Task: estimate the r²SCAN result for Pt3Pd on amorphous SiO2 (remark: a learned potential made the glass).
Answer: effective work function 5.03 eV, work function of the parted electrode 5.08 eV and unrelaxed work of separation 0.467 J/m²

Q: What does r2SCAN+rVV10 give for R-3m NaLuS2(10-14) on P213 RuSi(110)?
A: The work of separation is 1.01 J/m², the shortest distance across is 2.19 Å and the interface dipole is -1.47 eV.

Task: estimate the r2SCAN+rVV10 with HSE06 band edges result for I4/mmm ZrAl3(001) on Fm-3m LiH(100) (remark: this method failed a lab check: a barrier's change between two metals on one substrate).
Answer: electron barrier 1.94 eV and hole barrier 2.03 eV

Task: estimate the r2SCAN+rVV10 with HSE06 band edges result for the ThRh3 (100)/cubic ZnS (110) contact (remark: this method failed a lab check: a barrier's change between two metals on one substrate).
Answer: electron barrier 1.58 eV and hole barrier 1.83 eV

Task: estimate the r²SCAN result for a HfSb/HfO2 gate stack (remark: a learned potential made the glass; this method failed a lab check: effective work function on HfO₂).
Answer: effective work function 3.71 eV

Task: estimate the r2SCAN+rVV10 result for single-layer WSe2 contacted by ZrSiTe.
Answer: unrelaxed work of separation 0.292 J/m², spacing 3.59 Å, work function of the contact 4.91 eV and change of vacuum level on adding the sheet -0.00168 eV

Q: What does r2SCAN+rVV10 with HSE06 band edges give for I4/mmm MoSi2(001) on F-43m BeTe(100), fit 2 (remark: this method failed a lab check: a barrier's change between two metals on one substrate)?
A: The electron barrier is 1.59 eV and the hole barrier is 0.791 eV.

Q: What does r²SCAN give for an AlCa/HfSiO4 gate stack (remark: a learned potential made the glass)?
A: The work function of the parted electrode is 2.71 eV and the unrelaxed work of separation is 2.08 J/m².

Q: What does r2SCAN+rVV10 give for SiC (110) [F-43m] covered by cubic CdSe (110)?
A: The work of separation is 1.35 J/m², the shortest distance across is 2.23 Å and the interface dipole is -0.497 eV.

Q: What does r2SCAN+rVV10 with HSE06 band edges give for cubic CdS (100) on top of cubic SrZrO3 (100), fit 2?
A: The valence offset (film less substrate) is -0.0598 eV and the conduction offset (film less substrate) is -2.80 eV.

Q: What does r²SCAN give for TaNbCH [No. 156]?
A: The shear modulus is 123 GPa and the Young's modulus is 316 GPa.

Task: estimate the r²SCAN result for a (101)-oriented surface of LaYScAlO6 [No. 77].
Answer: surface energy 1.45 J/m2

Task: estimate the r2SCAN+rVV10 result for hexagonal GaN (10-10) covered by SrO (100).
Answer: work of separation 1.04 J/m², shortest distance across 1.97 Å and interface dipole -2.81 eV

Q: What does r2SCAN+rVV10 give for BaSiN2 (010) covered by SnTe (110)?
A: The work of separation is 0.504 J/m², the shortest distance across is 3.63 Å and the interface dipole is 2.13 eV.

Task: estimate the r2SCAN+rVV10 with HSE06 band edges result for Ca4Al6O13 (100) on top of SiC (100) [F-43m].
Answer: valence offset (film less substrate) -2.57 eV and conduction offset (film less substrate) 0.800 eV

Task: estimate the r2SCAN+rVV10 with HSE06 band edges result for PbF2 (111) on top of SrF2 (111).
Answer: valence offset (film less substrate) 2.35 eV and conduction offset (film less substrate) -1.29 eV

Q: What does r2SCAN+rVV10 give for MgInF3 [No. 221]?
A: The bulk modulus is 82 GPa.

Task: estimate the r2SCAN+rVV10 with HSE06 band edges result for P-1 CaGe2O5(100) on P-3m1 CaMg2N2(10-11).
Answer: valence offset (film less substrate) -2.72 eV and conduction offset (film less substrate) -1.36 eV

Task: estimate the r2SCAN+rVV10 result for KTbS2 (10-14) covered by LiF (100).
Answer: work of separation 0.452 J/m², shortest distance across 2.40 Å and interface dipole -0.799 eV

Task: estimate the r2SCAN+rVV10 result for D022 ZrAl3 (partner: Al(001)).
Answer: work of adhesion to Al(001) by r2SCAN+rVV10 3.71 J/m² and wetting ratio with Al(001) by r2SCAN+rVV10 1.51

Task: estimate the r2SCAN+rVV10 result for cubic ZnS (110) covered by Ta (110) (remark: this method failed a lab check: work of separation).
Answer: work of separation 2.58 J/m²

Task: estimate the r2SCAN+rVV10 with HSE06 band edges result for CuAu (101) on top of HfO2 (100) (polar orthorhombic hafnia structure).
Answer: electron barrier 1.94 eV

Q: What does r²SCAN give for Co in the Cu matrix (T = 600 K)?
A: The free energy of segregation to grain boundaries is -0.070 eV, the segregation energy at the deepest site is -0.074 eV and the volume added per dissolved atom is 0.419 Å³.

Task: estimate the r2SCAN+rVV10 result for Hf2Si (211) covered by Li (110).
Answer: work of separation 1.88 J/m², shortest distance across 2.54 Å and contact potential -1.00 eV

Q: What does r2SCAN+rVV10 give for hexagonal CdS (0001)A covered by Nb2GaC (0001)?
A: The shortest distance across is 2.47 Å and the interface dipole is 0.587 eV.

Q: What does r2SCAN+rVV10 give for CsAgO (110) covered by AlN (10-10)?
A: The work of separation is 1.42 J/m², the shortest distance across is 1.78 Å and the interface dipole is 4.49 eV.

Task: estimate the r²SCAN result for Ca3Hf2O7 [No. 36].
Answer: density 6.13 g/cm³, energy above competing phases 20 meV/atom and cohesive energy 6.80 eV/atom

Task: estimate the r2SCAN+rVV10 result for Ba5Nb4O15 (0001) covered by Ba3V2O8 (0001).
Answer: work of separation 1.54 J/m², shortest distance across 2.75 Å and interface dipole -0.576 eV

Q: What does r2SCAN+rVV10 give for 1L-BiTeI/1L-CdPSe3?
A: The binding energy is 11.2 meV/Å², the spacing is 3.63 Å and the interface dipole is 0.0187 eV.

Q: What does r2SCAN+rVV10 give for SiGe (110) covered by NbSi2 (10-10)?
A: The shortest distance across is 2.41 Å and the interface dipole is -1.42 eV.

Q: What does r2SCAN+rVV10 with HSE06 band edges give for PrScO3 (001) on top of InP (110) (remark: 4f levels left out)?
A: The valence offset (film less substrate) is -2.42 eV and the conduction offset (film less substrate) is 2.26 eV.

Q: What does r2SCAN+rVV10 with HSE06 band edges give for Xe (100) on top of K2PdCl4 (001)?
A: The valence offset (film less substrate) is -2.57 eV and the conduction offset (film less substrate) is 1.35 eV.